Computed values

a-InZnO (In:Zn = 2:1), O atom (bonded to 3 In and 1 Zn; 3.48 Å from the defect) at interstitial H (charge -1; as a hydroxyl; nearest metals In at 2.5 Å, Zn at 2.5 Å, In at 2.6 Å, In at 2.7 Å and In at 3.0 Å); DFT-r2SCAN (remark: not checked against measurements; a learned potential made the glass; it may ionize in a larger cell; metals trap two of the electrons, and in HSE06 such forms are almost never as stable as charge +1; without the cell's charged background, about 0.2 eV higher per unit of positive charge; with the core hole its sign may differ); ΔE_B(O 1s, initial state) with respect to the pristine-film O average -0.54 eV; initial-state O 1s core-level binding energy shift relative to the same atom in the defect-free structure -0.27 eV
amorphous indium gallium zinc oxide with an atomic ratio of In:Ga:Zn = 10:1:1, O atom (bonded to 3 In and 1 Zn; 2.68 Å from the defect) at an O vacancy with one H 2.5 Å away (charge -1; as H on metal; the missing O was bonded to 3 In and 1 Ga; the metals nearest to the vacant site are Ga at 1.6 Å, In at 2.1 Å, In at 2.2 Å, In at 2.4 Å and In at 3.6 Å); DFT-r2SCAN (remark: not checked against measurements; a learned potential made the glass; the structure isn't a minimum in HSE06; metals trap two of the electrons, and in HSE06 such forms are almost never as stable as charge +1; without the cell's charged background, about 0.2 eV higher per unit of positive charge; with the core hole its sign may differ); ΔE_B(O 1s, initial state) with respect to the pristine-film O average 0.64 eV; initial-state O 1s core-level binding energy shift relative to the same atom in the defect-free structure -0.14 eV
amorphous indium gallium zinc oxide with an atomic ratio of In:Ga:Zn = 3:1:1, O atom (bonded to 3 In; 3.68 Å from the defect) at interstitial H (charge -1; as a hydroxyl; nearest metals Zn at 2.4 Å, In at 2.6 Å, Ga at 2.6 Å, In at 2.7 Å and In at 2.9 Å); DFT-r2SCAN (remark: not checked against measurements; a learned potential made the glass; metals trap two of the electrons, and in HSE06 such forms are almost never as stable as charge +1; includes a lasting rearrangement of the glass; without the cell's charged background, about 0.2 eV higher per unit of positive charge; with the core hole its sign may differ); ΔE_B(O 1s, initial state) with respect to the pristine-film O average -0.57 eV; initial-state O 1s core-level binding energy shift relative to the same atom in the defect-free structure -0.02 eV
a-InZnO (In:Zn = 5:1), O atom (bonded to 3 In and 1 Zn; 2.78 Å from the defect) at an O vacancy holding one H (charge +1; as H on metal; the missing O was bonded to 3 In; nearest metals In at 2.0 Å, In at 2.3 Å, In at 2.3 Å, Zn at 3.0 Å and In at 3.4 Å); DFT-r2SCAN (remark: not checked against measurements; a learned potential made the glass; without the cell's charged background, about 0.2 eV higher per unit of positive charge; with the core hole its sign may differ); ΔE_B(O 1s, initial state) with respect to the pristine-film O average 0.02 eV; initial-state O 1s core-level binding energy shift relative to the same atom in the defect-free structure 0.23 eV
a-InZnO (In:Zn = 1:5), O atom (bonded to 4 Zn; 3.85 Å from the defect) at interstitial H (charge -1; as a hydroxyl; nearest metals Zn at 2.3 Å, Zn at 2.3 Å, Zn at 2.5 Å, Zn at 2.5 Å and In at 2.6 Å); DFT-r2SCAN (remark: not checked against measurements; a learned potential made the glass; it may ionize in a larger cell; metals trap two of the electrons, and in HSE06 such forms are almost never as stable as charge +1; without the cell's charged background, about 0.2 eV higher per unit of positive charge; with the core hole its sign may differ); ΔE_B(O 1s, initial state) with respect to the pristine-film O average 0.09 eV; initial-state O 1s core-level binding energy shift relative to the same atom in the defect-free structure 0.57 eV
amorphous In-Ga oxide (In:Ga = 2:1), O atom (bonded to 2 In and 2 Ga; 3.44 Å from the defect) at interstitial H (charge -1; as a hydroxyl; nearest metals Ga at 2.6 Å, In at 2.7 Å, In at 2.7 Å, In at 2.8 Å and Ga at 3.0 Å); DFT-r2SCAN (remark: not checked against measurements; a learned potential made the glass; it may ionize in a larger cell; metals trap two of the electrons, and in HSE06 such forms are almost never as stable as charge +1; without the cell's charged background, about 0.2 eV higher per unit of positive charge; with the core hole its sign may differ); ΔE_B(O 1s, initial state) with respect to the pristine-film O average 0.19 eV; initial-state O 1s core-level binding energy shift relative to the same atom in the defect-free structure 0.00 eV
amorphous In-Ga-Zn oxide (In:Ga:Zn = 1:2:1), O atom (bonded to 2 In and 2 Zn; 3.00 Å from the defect) at interstitial H (charge +1; as a hydroxyl; nearest metals Ga at 2.5 Å, Zn at 2.5 Å, Zn at 2.6 Å, In at 2.8 Å and Ga at 3.0 Å); DFT-r2SCAN (remark: not checked against measurements; a learned potential made the glass; without the cell's charged background, about 0.2 eV higher per unit of positive charge; with the core hole its sign may differ); ΔE_B(O 1s, initial state) with respect to the pristine-film O average 0.41 eV; initial-state O 1s core-level binding energy shift relative to the same atom in the defect-free structure 0.05 eV
a-GaZnO (Ga:Zn = 1:5), O atom (bonded to 4 Zn; 2.86 Å from the defect) at interstitial H (charge -1; as H on metal; nearest metals Zn at 1.7 Å, Zn at 1.8 Å, Zn at 2.8 Å, Zn at 3.3 Å and Zn at 3.4 Å); DFT-r2SCAN (remark: not checked against measurements; a learned potential made the glass; usually not the lowest form at this charge; without the cell's charged background, about 0.2 eV higher per unit of positive charge; with the core hole its sign may differ); ΔE_B(O 1s, initial state) with respect to the pristine-film O average -0.28 eV; initial-state O 1s core-level binding energy shift relative to the same atom in the defect-free structure -0.31 eV
amorphous indium gallium zinc oxide with an atomic ratio of In:Ga:Zn = 1:1:4, O atom (neighbours Zn at 1.94 Å (which has 4 O), Zn at 2.02 Å (4 O), Zn at 2.13 Å (3 O), In at 2.15 Å (5 O); 2.59 Å from the defect) at an O vacancy (charge 0; the missing O was bonded to 1 In and 3 Zn; nearest metals Zn at 1.5 Å, Zn at 1.6 Å, Zn at 1.6 Å, In at 2.4 Å and Zn at 3.6 Å); DFT-r2SCAN (remark: not checked against measurements; a learned potential made the glass; with the core hole its sign may differ); ΔE_B(O 1s, initial state) with respect to the pristine-film O average 0.33 eV; initial-state O 1s core-level binding energy shift relative to the same atom in the defect-free structure 0.27 eV
amorphous InGaZnO4 (cooled at 270 K/ps), O atom (bonded to 1 In and 2 Ga; 2.81 Å from the defect) at an O vacancy with one H 2.3 Å away (charge -1; as H on metal; the missing O was bonded to 2 In and 2 Zn; the metals nearest to the vacant site are Zn at 1.6 Å, In at 1.8 Å, Zn at 1.9 Å, In at 2.3 Å and Ga at 3.4 Å); DFT-r2SCAN (remark: not checked against measurements; a learned potential made the glass; it may ionize in a larger cell; metals trap two of the electrons, and in HSE06 such forms are almost never as stable as charge +1; without the cell's charged background, about 0.2 eV higher per unit of positive charge; with the core hole its sign may differ); ΔE_B(O 1s, initial state) with respect to the pristine-film O average 0.67 eV; initial-state O 1s core-level binding energy shift relative to the same atom in the defect-free structure -0.25 eV
amorphous indium gallium zinc oxide with an atomic ratio of In:Ga:Zn = 5:1:3, O atom (bonded to 3 In; 3.08 Å from the defect) at an O vacancy holding two H (charge +2; as one H on metal and a hydroxyl; the missing O was bonded to 2 In and 2 Zn; nearest metals In at 1.9 Å, Zn at 2.1 Å, Zn at 2.2 Å, In at 2.6 Å and Zn at 3.7 Å); DFT-r2SCAN (remark: not checked against measurements; a learned potential made the glass; without the cell's charged background, about 0.2 eV higher per unit of positive charge; with the core hole its sign may differ); ΔE_B(O 1s, initial state) with respect to the pristine-film O average -0.28 eV; initial-state O 1s core-level binding energy shift relative to the same atom in the defect-free structure 0.07 eV
amorphous indium gallium zinc oxide with an atomic ratio of In:Ga:Zn = 1:3:2, O atom (bonded to 2 Ga and 1 Zn; 3.56 Å from the defect) at interstitial H (charge +1; as a hydroxyl; nearest metals Ga at 2.4 Å, Zn at 2.6 Å, In at 3.0 Å, Ga at 3.1 Å and Zn at 3.3 Å); DFT-r2SCAN (remark: not checked against measurements; a learned potential made the glass; without the cell's charged background, about 0.2 eV higher per unit of positive charge; with the core hole its sign may differ); ΔE_B(O 1s, initial state) with respect to the pristine-film O average 0.41 eV; initial-state O 1s core-level binding energy shift relative to the same atom in the defect-free structure 0.04 eV
amorphous indium gallium zinc oxide with an atomic ratio of In:Ga:Zn = 1:1:2, O atom (bonded to 1 Ga and 2 Zn; 3.90 Å from the defect) at an O vacancy holding one H (charge -1; as H on metal; the missing O was bonded to 2 In and 2 Zn; nearest metals Zn at 1.7 Å, Zn at 2.0 Å, In at 2.1 Å, In at 2.1 Å and In at 3.1 Å); DFT-r2SCAN (remark: not checked against measurements; a learned potential made the glass; it may ionize in a larger cell; metals trap two of the electrons, and in HSE06 such forms are almost never as stable as charge +1; without the cell's charged background, about 0.2 eV higher per unit of positive charge; with the core hole its sign may differ); ΔE_B(O 1s, initial state) with respect to the pristine-film O average -0.61 eV; initial-state O 1s core-level binding energy shift relative to the same atom in the defect-free structure -0.10 eV
amorphous indium gallium zinc oxide with an atomic ratio of In:Ga:Zn = 2:3:1, O atom (bonded to 3 In and 1 Ga; 2.88 Å from the defect) at interstitial H (charge -1; as a hydroxyl; nearest metals Ga at 2.5 Å, In at 2.6 Å, In at 2.7 Å, In at 3.0 Å and In at 3.2 Å); DFT-r2SCAN (remark: not checked against measurements; a learned potential made the glass; it may ionize in a larger cell; metals trap two of the electrons, and in HSE06 such forms are almost never as stable as charge +1; without the cell's charged background, about 0.2 eV higher per unit of positive charge; with the core hole its sign may differ); ΔE_B(O 1s, initial state) with respect to the pristine-film O average 0.46 eV; initial-state O 1s core-level binding energy shift relative to the same atom in the defect-free structure 0.06 eV
amorphous In-Ga-Zn oxide (In:Ga:Zn = 1:3:6), O atom (bonded to 4 Zn; 3.69 Å from the defect) at an O vacancy holding two H (charge 0; as two H on metals; the missing O was bonded to 2 Ga and 1 Zn; nearest metals Ga at 1.8 Å, Ga at 1.9 Å, Zn at 2.5 Å, Ga at 2.6 Å and Zn at 3.2 Å); DFT-r2SCAN (remark: not checked against measurements; a learned potential made the glass; with the core hole its sign may differ); ΔE_B(O 1s, initial state) with respect to the pristine-film O average 0.34 eV; initial-state O 1s core-level binding energy shift relative to the same atom in the defect-free structure 0.16 eV
a-InGaO (In:Ga = 1:2), O atom (bonded to 2 In and 1 Ga; 3.53 Å from the defect) at interstitial H (charge -1; as H on metal; nearest metals Ga at 1.6 Å, Ga at 1.8 Å, Ga at 2.9 Å, Ga at 3.1 Å and In at 3.2 Å); DFT-r2SCAN (remark: not checked against measurements; a learned potential made the glass; usually not the lowest form at this charge; includes a lasting rearrangement of the glass; without the cell's charged background, about 0.2 eV higher per unit of positive charge; with the core hole its sign may differ); ΔE_B(O 1s, initial state) with respect to the pristine-film O average -0.31 eV; initial-state O 1s core-level binding energy shift relative to the same atom in the defect-free structure 0.02 eV
amorphous In-Ga-Zn oxide (In:Ga:Zn = 1:4:1), O atom (bonded to 2 In and 2 Ga; to 1 In and 2 Ga without the defect; 3.30 Å from the defect) at an O vacancy (charge 0; the missing O was bonded to 1 In and 2 Ga; nearest metals Ga at 1.8 Å, In at 1.8 Å, Ga at 2.6 Å, Ga at 3.3 Å and Ga at 3.3 Å); DFT-r2SCAN (remark: not checked against measurements; a learned potential made the glass; with the core hole its sign may differ); ΔE_B(O 1s, initial state) with respect to the pristine-film O average -0.26 eV; initial-state O 1s core-level binding energy shift relative to the same atom in the defect-free structure 0.06 eV
amorphous Ga-Zn oxide (Ga:Zn = 1:1), O atom (bonded to 2 Ga and 1 Zn; 2.68 Å from the defect) at an O vacancy (charge 0; the missing O was bonded to 2 Ga and 1 Zn; nearest metals Ga at 1.2 Å, Ga at 1.6 Å, Zn at 2.1 Å, Zn at 2.8 Å and Ga at 3.2 Å); DFT-r2SCAN (remark: not checked against measurements; a learned potential made the glass; with the core hole its sign may differ); ΔE_B(O 1s, initial state) with respect to the pristine-film O average -0.03 eV; initial-state O 1s core-level binding energy shift relative to the same atom in the defect-free structure 0.07 eV
a-GaZnO (Ga:Zn = 2:1), O atom (bonded to 3 Ga; 3.34 Å from the defect) at an O vacancy with one H 4.1 Å away (charge -1; as H on metal; the missing O was bonded to 2 Ga and 1 Zn; the metals nearest to the vacant site are Zn at 1.3 Å, Ga at 1.4 Å, Ga at 2.5 Å, Ga at 3.3 Å and Ga at 3.7 Å); DFT-r2SCAN (remark: not checked against measurements; a learned potential made the glass; metals trap two of the electrons; includes a lasting rearrangement of the glass; without the cell's charged background, about 0.2 eV higher per unit of positive charge; with the core hole its sign may differ); ΔE_B(O 1s, initial state) with respect to the pristine-film O average -0.09 eV; initial-state O 1s core-level binding energy shift relative to the same atom in the defect-free structure 0.01 eV
a-InZnO (In:Zn = 1:2), O atom (bonded to 1 In and 3 Zn; 3.14 Å from the defect) at an O vacancy holding one H (charge +1; as H on metal; the missing O was bonded to 4 Zn; nearest metals Zn at 1.9 Å, Zn at 1.9 Å, Zn at 2.4 Å, Zn at 3.1 Å and Zn at 3.2 Å); DFT-r2SCAN (remark: not checked against measurements; a learned potential made the glass; without the cell's charged background, about 0.2 eV higher per unit of positive charge; with the core hole its sign may differ); ΔE_B(O 1s, initial state) with respect to the pristine-film O average 0.23 eV; initial-state O 1s core-level binding energy shift relative to the same atom in the defect-free structure -0.11 eV
amorphous In-Ga-Zn oxide (In:Ga:Zn = 3:2:1), O atom (bonded to 2 Ga and 1 Zn; 3.52 Å from the defect) at interstitial H (charge +1; as a hydroxyl; nearest metals Ga at 2.4 Å, Zn at 2.5 Å, Ga at 2.8 Å, Zn at 2.9 Å and Ga at 3.1 Å); DFT-r2SCAN (remark: not checked against measurements; a learned potential made the glass; without the cell's charged background, about 0.2 eV higher per unit of positive charge; with the core hole its sign may differ); ΔE_B(O 1s, initial state) with respect to the pristine-film O average 0.28 eV; initial-state O 1s core-level binding energy shift relative to the same atom in the defect-free structure -0.04 eV
amorphous indium gallium zinc oxide with an atomic ratio of In:Ga:Zn = 2:1:2, O atom (bonded to 2 In and 2 Zn; to 2 In and 1 Zn without the defect; 3.86 Å from the defect) at interstitial H (charge +1; as a hydroxyl; nearest metals In at 2.6 Å, In at 2.7 Å, Ga at 2.7 Å, In at 2.8 Å and In at 3.0 Å); DFT-r2SCAN (remark: not checked against measurements; a learned potential made the glass; without the cell's charged background, about 0.2 eV higher per unit of positive charge; with the core hole its sign may differ); ΔE_B(O 1s, initial state) with respect to the pristine-film O average -0.08 eV; initial-state O 1s core-level binding energy shift relative to the same atom in the defect-free structure 0.40 eV
a-InGaO (In:Ga = 1:5), O atom (bonded to 1 In and 2 Ga; 2.62 Å from the defect) at interstitial H (charge -1; as H on metal; nearest metals In at 1.8 Å, Ga at 2.5 Å, Ga at 2.7 Å, Ga at 2.9 Å and Ga at 3.0 Å); DFT-r2SCAN (remark: not checked against measurements; a learned potential made the glass; usually not the lowest form at this charge; without the cell's charged background, about 0.2 eV higher per unit of positive charge; with the core hole its sign may differ); ΔE_B(O 1s, initial state) with respect to the pristine-film O average -0.51 eV; initial-state O 1s core-level binding energy shift relative to the same atom in the defect-free structure -0.65 eV
amorphous Ga2O3, O atom (bonded to 3 Ga; 2.23 Å from the defect) at interstitial H (charge -1; as H on metal; nearest metals Ga at 1.7 Å, Ga at 1.8 Å, Ga at 2.6 Å, Ga at 2.9 Å and Ga at 3.2 Å); DFT-r2SCAN (remark: not checked against measurements; a learned potential made the glass; usually not the lowest form at this charge; without the cell's charged background, about 0.2 eV higher per unit of positive charge; with the core hole its sign may differ); ΔE_B(O 1s, initial state) with respect to the pristine-film O average 0.09 eV; initial-state O 1s core-level binding energy shift relative to the same atom in the defect-free structure -0.82 eV
a-InGaO (In:Ga = 1:1), O atom (bonded to 2 In and 1 Ga; 2.47 Å from the defect) at an O vacancy (charge 0; the missing O was bonded to 3 Ga; nearest metals Ga at 1.5 Å, Ga at 1.6 Å, Ga at 2.4 Å, In at 3.4 Å and Ga at 3.4 Å); DFT-r2SCAN (remark: not checked against measurements; a learned potential made the glass; with the core hole its sign may differ); ΔE_B(O 1s, initial state) with respect to the pristine-film O average -0.14 eV; initial-state O 1s core-level binding energy shift relative to the same atom in the defect-free structure 0.22 eV
amorphous In2O3, O atom (bonded to 4 In; 2.59 Å from the defect) at interstitial H (charge -1; as H on metal; nearest metals In at 1.9 Å, In at 2.0 Å, In at 2.9 Å, In at 3.3 Å and In at 3.4 Å); DFT-r2SCAN (remark: not checked against measurements; a learned potential made the glass; the structure isn't a minimum in HSE06; usually not the lowest form at this charge; without the cell's charged background, about 0.2 eV higher per unit of positive charge; with the core hole its sign may differ); ΔE_B(O 1s, initial state) with respect to the pristine-film O average -0.15 eV; initial-state O 1s core-level binding energy shift relative to the same atom in the defect-free structure -0.33 eV
amorphous In-Ga-Zn oxide (In:Ga:Zn = 2:1:3), O atom (bonded to 3 Zn; 3.62 Å from the defect) at an O vacancy (charge 0; the missing O was bonded to 2 In and 1 Zn; nearest metals In at 1.7 Å, In at 2.2 Å, Zn at 2.4 Å, In at 3.0 Å and In at 3.1 Å); DFT-r2SCAN (remark: not checked against measurements; a learned potential made the glass; with the core hole its sign may differ); ΔE_B(O 1s, initial state) with respect to the pristine-film O average -0.49 eV; initial-state O 1s core-level binding energy shift relative to the same atom in the defect-free structure 0.09 eV
a-GaZnO (Ga:Zn = 1:2), O atom (bonded to 1 Ga and 3 Zn; 3.15 Å from the defect) (the higher in shift of 2 such) at an O vacancy (charge 0; the missing O was bonded to 1 Ga and 3 Zn; nearest metals Zn at 1.4 Å, Zn at 1.8 Å, Zn at 1.8 Å, Ga at 3.2 Å and Zn at 3.2 Å); DFT-r2SCAN (remark: not checked against measurements; a learned potential made the glass; includes a lasting rearrangement of the glass; with the core hole its sign may differ); ΔE_B(O 1s, initial state) with respect to the pristine-film O average 0.17 eV; initial-state O 1s core-level binding energy shift relative to the same atom in the defect-free structure 0.13 eV
amorphous In-Ga-Zn oxide (In:Ga:Zn = 2:2:1), O atom (of a hydroxyl; neighbours In at 2.17 Å (which has 5 O), In at 2.28 Å (6 O); H at 0.970 Å; 0.97 Å from the defect) at interstitial H (charge -1; as a hydroxyl; nearest metals In at 2.6 Å, Ga at 2.7 Å, In at 2.8 Å, Ga at 2.8 Å and In at 2.8 Å); DFT-r2SCAN (remark: not checked against measurements; a learned potential made the glass; metals trap two of the electrons, and in HSE06 such forms are almost never as stable as charge +1; includes a lasting rearrangement of the glass; without the cell's charged background, about 0.2 eV higher per unit of positive charge; with the core hole its sign may differ); ΔE_B(O 1s, initial state) with respect to the pristine-film O average 0.29 eV; initial-state O 1s core-level binding energy shift relative to the same atom in the defect-free structure 0.73 eV
amorphous indium gallium zinc oxide with an atomic ratio of In:Ga:Zn = 4:1:1, O atom (bonded to 3 In and 1 Ga; 2.87 Å from the defect) at an O vacancy (charge +2; the missing O was bonded to 3 In and 1 Ga; nearest metals Ga at 2.3 Å, In at 2.6 Å, In at 2.6 Å, In at 2.6 Å and Zn at 2.7 Å); DFT-r2SCAN (remark: not checked against measurements; a learned potential made the glass; without the cell's charged background, about 0.2 eV higher per unit of positive charge; with the core hole its sign may differ); ΔE_B(O 1s, initial state) with respect to the pristine-film O average 0.35 eV; initial-state O 1s core-level binding energy shift relative to the same atom in the defect-free structure 0.14 eV
a-InGaO (In:Ga = 3:1), O atom (bonded to 1 In and 2 Ga; 3.66 Å from the defect) at an O vacancy (charge 0; the missing O was bonded to 4 In; nearest metals In at 1.8 Å, In at 2.0 Å, In at 2.4 Å, In at 2.6 Å and In at 3.3 Å); DFT-r2SCAN (remark: not checked against measurements; a learned potential made the glass; it may ionize in a larger cell; with the core hole its sign may differ); ΔE_B(O 1s, initial state) with respect to the pristine-film O average -0.10 eV; initial-state O 1s core-level binding energy shift relative to the same atom in the defect-free structure -0.11 eV